Computed values

compound, symmetry, case, functional, remark, result
gas-phase reaction of Al(N(CH3)2)3 with SiH4 to form Al(N(CH3)2)2(SiH3) and HN(CH3)2, -, -, transition-state theory with Eckart tunneling on PW6B95-D3(BJ)//ωB97X-D3(BJ), not checked against measurements, base-10 logarithm of the limiting high-pressure rate constant k∞ in cm³ molecule⁻¹ s⁻¹ at 100 °C -26.3; base-10 logarithm of the limiting high-pressure rate constant k∞ in cm³ molecule⁻¹ s⁻¹ at 200 °C -23.5; base-10 logarithm of the limiting high-pressure rate constant k∞ in cm³ molecule⁻¹ s⁻¹ at 300 °C -21.5; base-10 logarithm of the limiting high-pressure rate constant k∞ in cm³ molecule⁻¹ s⁻¹ at 400 °C -20.1
tetragonal rutile stannic oxide, -, B in an interstitial position, DD-RSH-CAM, a lower state may be missing; this method missed its lab check, highest stable charge state 3 e; lower end of the stable charge-state range 0.00 e
bare W(110), -, "reaction HfCp(NMe2)3 → C11H22HfN3* + H* (by C-H scission; HfCp(NMe2)3 = (cyclopentadienyl)tris(dimethylamido)hafnium) at a full inhibitor layer of 1,2,4-triazole (bound by triazole → C2H3N3*; 2.7 per nm²), 1.48 nm² cell", r2SCAN+rVV10, "not checked against measurements; a product has no bond to the surface, and might desorb", "ΔE, separated reactants → adsorbed products -0.52 eV"
the gas-phase reaction TaF4(NCO) → TaF4 + NCO, -, -, PBE0-D3(BJ), -, "Ta-L bond length in the reactant (L = leaving ligand, bound through N) 1.934 Å; cumulative Wiberg-Mayer bond order of the leaving ligand to the remaining fragment 0.95; relaxed bond stiffness (inverse compliance) of the bond being cleaved 404 N/m; Σq_Bader over the atoms of the leaving ligand, reactant state -0.56 e; De to unrelaxed fragments 509 kJ/mol"
initially bare (0001) surface of α-Al2O3 after O → 2 F exchange at 5.1 O sites per nm², -, "reaction O(surface) + F2(g) → 2 F(surface) + 1/2 O2(g), 1.37 nm² cell", HSE06//r2SCAN+rVV10, not checked against measurements, ΔEr averaged over coverage from 0 to this value -5.61 eV
Pd (palladium), "Fm-3m, #225", "interstitial Cl diffusion, under 1 bar each of HCl and H2, as if the solution stayed dilute and no compound formed", r2SCAN + harmonic transition-state theory, "not checked against measurements; run without spin, though r2SCAN would give the crystal moments", log10 permeability in atoms/(m·s) at 100 °C -42.9; log10 permeability in atoms/(m·s) at 400 °C -16.1; log10 permeability in atoms/(m·s) at 800 °C -3.6
Mn at the Σ3 (112)[1-10] symmetric tilt grain boundary in fcc Ir, -, one solute atom per 0.72 nm², DFT-PBEsol, the same calculation in r2SCAN missed its lab check, "lowest segregation energy, referenced to a substitutional site in bulk Ir (negative values favour segregation) -0.02 eV"
amorphous oxide of In and Zn in the atomic ratio 1:1, -, "O atom (neighbours Zn at 1.90 Å (which has 4 O), Zn at 2.04 Å (4 O), In at 2.11 Å (6 O), In at 2.21 Å (6 O)), defect-free, quenched sample 1", LAK ΔSCF on r2SCAN geometries, not checked against measurements; a learned potential made the glass, oxygen 1s core-level binding energy minus its mean value in the film without defects -0.04 eV
amorphous In-Ga-Zn-O (In:Ga:Zn = 3:1:2), -, "O atom (bonded to 2 In, 1 Ga and 1 Zn; to 2 In and 1 Ga without the defect; 2.58 Å from the defect) at an O vacancy holding one H (charge +1; as H on metal; the missing O was bonded to 2 In, 1 Ga and 1 Zn; nearest metals Zn at 1.8 Å, In at 2.0 Å, In at 2.1 Å, Ga at 2.8 Å and Ga at 3.5 Å)", DFT-r2SCAN, such values missed their lab check; a learned potential made the glass, ¹⁷O quadrupolar coupling constant C_Q 2.96 MHz; quadrupole asymmetry parameter η 0.30
gaseous Hf(NEtMe)4, -, name: tetrakis(ethylmethylamido)hafnium (TEMAH), ωB97X-D3(BJ), -, shortest central atom–ligand distance d(Hf–N) 2.045 Å; longest center-to-ligand Hf–N distance 2.061 Å; minimum N-Hf-N angle 107 deg; maximum N-Hf-N angle 115 deg
H-Ge(111) surface with each top Ge atom singly terminated, -, "etch step (*Ge)3GeH + HBr(g) → (*Ge)3GeBr + H2(g) (HBr replacing H), 1.25 nm² cell", HSE06-D3(BJ)//r2SCAN+rVV10 with a ωB97M-V cluster correction, not checked against measurements, energy of adsorption before reaction (negative = favourable) -0.14 eV; overall reaction energy (isolated reactants to isolated products) -0.91 eV; reaction energy from separated reactants to adsorbed products -0.95 eV; desorption energy of the gas-phase product 0.05 eV
amorphous InGaZnO4 quenched at 270 K/ps, -, "In atom (with a share of the trapped electrons; neighbours O at 2.15, 2.20, 2.20, 2.21 and 2.56 Å; nearest metal In at 2.80 Å; 4.25 Å from the defect) at interstitial H (charge -1; as a hydroxyl; nearest metals Ga at 2.3 Å, Ga at 2.8 Å, In at 3.3 Å, In at 3.3 Å and In at 3.6 Å)", DFT-r2SCAN, "not checked against measurements; a learned potential made the glass; metals trap two of the electrons, and in HSE06 such forms are almost never as stable as charge +1; without the cell's charged background, about 0.2 eV higher per unit of positive charge; with the core hole its sign may differ", initial-state ΔBE(In 1s) vs. the In mean in the defect-free film 0.17 eV; initial-state indium 1s core-electron binding energy minus that of the same atom without the defect 0.12 eV
bare TiN(100), -, "reaction [C6H13S]* + Ru(tmm)(CO)3 → [C6H13S]Ru(tmm)(CO)2* + CO (Ru(tmm)(CO)3 = tricarbonyl(trimethylenemethane)ruthenium) at a full inhibitor layer of hexanethiol (bound by HexSH → C6H13S* + ½ H2; 5.6 per nm²), less one molecule per cell,, 1.78 nm² cell, gas at 10 Pa", transition-state theory on r2SCAN+rVV10, not checked against measurements; a higher saddle may lie on the way; an unconfirmed saddle; other bonds change too; with estimated vibrations, log10 of the rate constant of the reverse reaction in s⁻¹ at 250 °C 5.7; decadic logarithm of the reaction probability per incident molecule at 250 °C -29.7
fcc Cu(100) roughened by 0.25 monolayer of its own atoms on random lattice sites, -, "mean of 2 samples, 102 Å² surface cell", r2SCAN + Boltzmann transport, this method missed its lab check, "diffusivity of surface scattering, 1 - p (0 if perfectly specular) 0.389; resistivity increase due to surface scattering times film thickness, per surface, for thick films 4.44 μΩ cm nm"
gas-phase reaction Zn(OtBu)2 + H2S → Zn(OtBu)(SH) + tBuOH, -, -, transition-state theory on CCSD(T)//PBE0-D3(BJ), not checked against measurements; the reactants first form a complex; the barrier from the reactants' complex may be much higher, common logarithm of the pseudo-unimolecular rate constant in s⁻¹ at 200 °C with the co-reactant at 100 Pa 3.4; common logarithm of the pseudo-unimolecular rate constant in s⁻¹ at 300 °C with the co-reactant at 100 Pa 3.1; common logarithm of the pseudo-unimolecular rate constant in s⁻¹ at 400 °C with the co-reactant at 100 Pa 3.0
amorphous In-Ga-Zn-O (In:Ga:Zn = 3:1:1), -, "Ga atom (with a share of the trapped electrons; neighbours O at 1.86, 1.93 and 1.95 Å; nearest metal In at 2.69 Å; 2.95 Å from the defect) at interstitial H (charge -1; as a hydroxyl; nearest metals In at 2.4 Å, In at 2.5 Å, In at 2.9 Å, Ga at 2.9 Å and Ga at 3.3 Å)", DFT-r2SCAN, "a learned potential made the glass; metals trap two of the electrons, and in HSE06 such forms are almost never as stable as charge +1", "gain ΔNs in sphere-integrated s-state occupation, referenced to the same atom in the defect-free system 0.05"